compound & system & theory & remark & result \\
\hline
9.8 Br atoms nm⁻² on initially bare Si0.5Ge0.5(100) with p(2×2) buckled dimers & reaction 1/2 Br2(g) → Br(surface), 1.23 nm² surface cell & RPBE//r2SCAN+rVV10 & r2SCAN+rVV10 missed its lab check on metals; a rebuilt layer, which a real surface needn't reach; one random arrangement of the alloy & mean reaction energy (from zero up to this coverage) -1.28 eV; mean reaction energy (from 8.2 per nm² up to this coverage) -0.85 eV \\
initially bare rutile SnO2(110), after replacing 3.1 O per nm² by S & reaction O(surface) + 1/2 S2(g) → S(surface) + 1/2 O2(g), 1.29 nm² surface cell & RPBE//r2SCAN+rVV10 & not checked against measurements; sensitive to the slab's thickness & mean reaction energy (from zero up to this coverage) 1.19 eV \\